We ran r²SCAN on rhombohedral Th2Zn17 (R-3m) and found that its plasma frequency is 3.82 eV, its rms Fermi velocity is 6.50 ×10⁵ m/s, its resistivity times mean free path is 23.2 ×10⁻¹⁶ Ω m², its lowest plasma frequency is 3.71 eV, its highest plasma frequency is 4.03 eV and its resistivity times mean free path along best axis is 21.7 ×10⁻¹⁶ Ω m².
We ran r²SCAN on tetragonal YPt4Au8 (I4/mmm) and found that its plasma frequency is 4.38 eV, its rms Fermi velocity is 6.11 ×10⁵ m/s, its resistivity times mean free path is 17.3 ×10⁻¹⁶ Ω m², its lowest plasma frequency is 3.90 eV, its highest plasma frequency is 4.60 eV and its resistivity times mean free path along best axis is 16.1 ×10⁻¹⁶ Ω m².